Simulation summary

aluminum nitride, Co_Al, charge +1, spin 5/2, about C3v symmetry, nucleus: Al with 4 N at 1.88 to 1.92 Å, 3.1 Å from the atom with the most spin, mean of 3 alike
functional: r2SCAN on HSE06 geometries
remark: the isotropic part lacks core polarization
isotropic ²⁷Al hyperfine coupling a: -0.40 MHz
axial ²⁷Al hyperfine coupling b (A∥ = a + 2b): 0.88 MHz

hexagonal La2O3 in P-3m1, Al on La's site next to Sr on La's site, charge 0, spin 1/2, about C1 symmetry, nucleus: Sr with 6 O at 2.39 to 2.81 Å, part of the defect, 5.46 Å from the atom with the most spin
functional: DFT-HSE06
remark: a lower, rearranged state exists
quadrupole coupling eQVzz/h of ⁸⁷Sr: 86.7 MHz
field-gradient asymmetry η: 0.20
net spin on the atom (in its Voronoi cell): 0.000 electrons

thermal ALD of CuAl on Al/Cu-terminated η2-CuAl(001) (axes b < c < a) from Cu(hfac)2, then AlI3, then H2, doses: 10 Pa for 2 s then 100 Pa for 10 s then 100 Pa for 10 s, with 5 s purges, hfac: hexafluoroacetylacetonate
functional: a mean-field microkinetic model on rev-vdW-DF2 (worse than guessing on published processes)
remark: this model missed its lab check; the precursor already loosens a ligand as it lands; the model has no sink for the precursor's carbon, so any that stays limits growth; saturation is unsure, as dense layers rebuild the surface; no growth of CuAl, with solid C favoured; that may be false, as this functional puts deposition too far uphill; not yet steady
net Al growth per cycle (300 °C): -0.022 atoms/nm²
net Cu growth per cycle (300 °C): -0.019 atoms/nm²

amorphous SiO₂ surface model (OH coverage = 4.1 nm⁻²), band of the symmetric C-H stretch of CH2 bonded to C and N (2 modes per cell) at the reacting site after the step O-H* + SiMe3(NEt2) → O-SiMe2(NEt2)* + CH4, slab model with a cell area of 1.5 nm²
functional: DFT-PBEsol
remark: such values missed their lab check in r2SCAN+rVV10; one small patch, and a learned potential made the glass; the product may have lower forms
harmonic wavenumber (intensity-weighted mean): 2931 cm-1

aqueous reaction with reactants H₂O₂ and Al(OH)₂(NH₂)(H₂O) and products Al(OH)₂(ONH₂)(H₂O) and H₂O, in pure water, 1 M undissociated molecules, continuum solvation only
functional: ωB97M-V/SMD//B3LYP-D4
remark: checked against only a few measurements
Gibbs energy of reaction at 25 °C: -91.8 kJ/mol
electronic energy of reaction: -111.2 kJ/mol

amorphous In-Ga-Zn-O (In:Ga:Zn = 1:1:2), O atom (bonded to 1 In, 1 Ga and 1 Zn; 3.56 Å from the defect) at an O vacancy with one H 3.1 Å away (charge -1; as H on metal; the missing O was bonded to 2 Ga and 1 Zn; the metals nearest to the vacant site are In at 1.8 Å, Zn at 2.1 Å, Ga at 2.7 Å, In at 3.0 Å and Ga at 3.1 Å)
functional: DFT-r2SCAN
remark: such values missed their lab check; a learned potential made the glass; it may ionize in a larger cell; metals trap two of the electrons, and in HSE06 such forms are almost never as stable as charge +1
quadrupole coupling C_Q of ¹⁷O: 4.81 MHz
field-gradient asymmetry η: 0.46

hydroxylated (-111) surface of monoclinic HfO₂ with 2.3 terminal and 2.3 bridging OH groups per nm², surface Hf atom (bonded to 6 O, and to F of the adsorbate; 1.5 Å below the adsorbate-free surface's top heavy atom) beside reacted SF4 (split into F3S (on O) and F (on Hf)), adsorption density 0.76 nm⁻²
functional: r2SCAN ΔSCF on r2SCAN+rVV10 geometries
remark: its lab check passed, but had no case like this; other products may be lower; less sure for a transition metal in a compound
core-level Hf 4f7/2 binding-energy shift (relative to the substrate's own line): 0.05 eV
initial-state part of the Hf 4f7/2 shift (relative to the substrate's own line): -0.16 eV
final-state (screening) part of the Hf 4f7/2 shift (relative to the substrate's own line): 0.21 eV

arsenic triselenide in C2/m, Auᵢ, best-case growth conditions for incorporation, μ_Au = -0.06 eV with the elemental standard state as zero
functional: r2SCAN+rVV10 with HSE06 band edges
remark: a lower state may be missing; not checked against measurements
formation energy with Fermi level at valence band top (charge +3): 0.67 eV
formation energy with Fermi level at valence band top (charge +1): 0.63 eV
formation energy with Fermi level at valence band top (charge 0): 1.48 eV
formation energy with Fermi level at valence band top (charge -1): 1.86 eV
formation energy with Fermi level in mid gap: 1.16 eV

the gas-phase dissociative ionization e⁻ + VCp(OH) → V(OH)⁺ + Cp + 2 e⁻
functional: PBE0-D3(BJ)//ωB97X-D3(BJ)
remark: not checked against measurements
thermochemical threshold energy at 0 K: 11.36 eV

Al(C₂H₅)₃* → Al(C₂H₅)₂* + C₂H₅* on Cl-precovered (5.9 nm⁻²) Al/Rh-terminated RhAl(110), periodic surface cell of 1.01 square nanometres
functional: RPBE//rev-vdW-DF2
remark: the saddle has no imaginary mode on a rigid slab; the layer rearranges into a higher form than its reference, and a lower one may exist; any barrier to entering the layer is left out
energy of the transition state relative to the gas-phase reactant: 0.97 eV

aqueous-phase deprotonation reaction [Y(H₃SiO₄)(H₂O)₇]²⁺ → [Y(H₃SiO₄)(OH)(H₂O)₆]⁺ + H⁺, ligand, in any protonation state: silicate
functional: ωB97M-V/C-PCM//B3LYP-D4 with no outer waters and a literature proton hydration energy
remark: the same calculation in ωB97M-V/SMD missed its lab check
pKa at 25 °C: 4.6

bare Cu(111), Cl atom (bonded to Si) of intact adsorbed SiCl3, coverage 1.14 per nm²
functional: RPBE ΔSCF on r2SCAN+rVV10 geometries
remark: not checked against measurements
core-level Cl 2p3/2 binding-energy shift (relative to Cl bonded to H in gaseous HCl, after adding the adsorbate-free surface's work function): -3.71 eV

gas-phase reaction of (η5-C5H5)Ni(NO) with HI to form NiI(NO) and C5H6
functional: r2SCAN-D4//ωB97X-D3(BJ)
remark: the same calculation in ωB97M-V missed its lab check on transition metals' reaction enthalpies; spin-contaminated
reaction enthalpy at 298 K: 47.5 kJ/mol

the reaction Al(N(CH3)2)3* → Al(N(CH3)2)2* + N(CH3)2* on Al-terminated RuAl(100) precovered with 14.9 Al per nm², 1.61 nm² cell
functional: harmonic transition-state theory on r2SCAN+rVV10//rev-vdW-DF2
remark: the same calculation in rev-vdW-DF2 missed its lab check on clean surfaces' barriers; the layer is metastable; may be too fast, as any rise to the separated fragments isn't counted
log10 of the reaction probability per collision from the gas (300 °C): 0.0

interstitial Cu near the interface of amorphous Al2O3 on amorphous InGa3Zn2O8, 1.0 Å into the amorphous InGa3Zn2O8 from interface 2, bonded to 4 O at charge +3, bonded to 2 O at charge +1
functional: DFT-HSE06
remark: one site in one model; shallow levels aren't counted; includes a wider rearrangement of the stack; the defect moves or rebonds away from this site
stable charge with the Fermi level at the VBM of amorphous InGa3Zn2O8: 3 e
stable charge with the Fermi level at the CBM of amorphous InGa3Zn2O8: 1 e

gaseous SiCl3(dmae), name: trichloro(2-dimethylaminoethoxy)silane
functional: binary-encounter-Bethe (BEB) theory on G0W0 levels//ωB97X-D3(BJ)
remark: not checked against measurements
electron energy at the peak of the ionization cross section: 74 eV

HZO in Pc, (Sc_Hf + Hᵢ) complex, polar orthorhombic phase, Hf and Zr in alternate (001) planes, charge +1, spin 1/2, about C1 symmetry, nucleus: O with 1 Hf at 2.03 Å, 1 Sc at 2.11 Å and 1 Zr at 2.16 Å, 2.65 Å from the atom with the most spin
functional: r2SCAN on HSE06 geometries
net spin on the atom (in its Voronoi cell): 0.084 electrons

gallium phosphide in F-43m, Cu interstitial at the P-core Lomer dislocation, Burgers vector 1/2⟨110⟩, line along ⟨110⟩, glide plane (001), core structure: 5/7 ring, one defect per 15.4 Å of line
functional: DFT-r2SCAN
remark: this method missed its lab check in Si; may be much too strong, as the cell's other dislocations add to the shear; includes the potential of a charged line, which depends on the cell; the crystal between the cell's cores is strongly sheared
binding energy to the dislocation (positive if they attract, charge +1): 0.11 eV
binding energy to the dislocation (positive if they attract, charge -1): 2.24 eV

gallium nitride, (Mn_Ga + Fᵢ) complex, charge 0, spin 3/2, about Cs symmetry, nucleus: Ga with 4 N at 1.94 to 1.98 Å, 3.22 Å from the atom with the most spin, mean of 2 alike
functional: r2SCAN on HSE06 geometries
remark: the isotropic part lacks core polarization; in a test radical the isotropic part was over 25% off the all-electron value
isotropic ⁶⁹Ga hyperfine coupling a: 21.7 MHz
axial ⁶⁹Ga hyperfine coupling b (A∥ = a + 2b): 1.30 MHz

monoclinic ZrO2 in P21/c, Pt on Zr's site, net spin 1 μB at charge -1 and 0 μB at charge -2, in a metastable form at charge -1
functional: HISS
remark: one charge is never the lowest (negative U)
mass-weighted displacement ΔQ between the charge states (-1/-2): 2.98 amu^½ Å
largest displacement of an atom between the charge states (-1/-2): 0.18 Å

Hf(HF)(NH)F₂ on Hf/N-terminated HfN(100)
functional: optB88-vdW//rev-vdW-DF2
remark: the same calculation in rev-vdW-DF2 missed its lab check; some starts fell apart, so it may be short-lived
formation energy (against Hf(s), HF(g), NH3(g) and H2(g)): -6.65 eV

Ga-Zn-O in the amorphous phase (Ga:Zn at. ratio 1:1), O atom (bonded to 1 Ga and 3 Zn; 2.86 Å from the defect) at an O vacancy holding one H (charge +1; as H on metal; the missing O was bonded to 1 Ga and 2 Zn; nearest metals Zn at 2.0 Å, Ga at 2.1 Å, Zn at 2.3 Å, Ga at 2.9 Å and Ga at 3.2 Å)
functional: DFT-r2SCAN
remark: not checked against measurements; a learned potential made the glass; without the cell's charged background, about 0.2 eV higher per unit of positive charge; with the core hole its sign may differ
initial-state O 1s binding-energy shift (relative to its element's mean in the defect-free film): 0.73 eV
initial-state O 1s binding-energy shift (relative to the same atom without the defect): 0.39 eV

H-passivated Si(110), reaction GeH3SiH3(g) + H* → GeH3* + SiH4(g) (exchange with a surface group; the molecule's Ge atom gives one of its own H atoms to the leaving group, and takes the surface's) at a surface Si atom, computational cell spanning 1.25 nm^2
functional: r2SCAN+rVV10
length of the new Ge-Si bond in the product: 2.39 Å
length of the new Ge-H bond in the product: 1.52 Å

zb-ZnO:Li,Ga with Li on 25% and Ga on 25% of cation sites, zero stress, one Zn₂₄Li₁₂Ga₁₂O₄₈ special quasirandom structure (SQS)
functional: HSE06 on r2SCAN+rVV10 geometries
remark: not checked against measurements
energy relative to the wurtzite phase: 17.8 meV per formula unit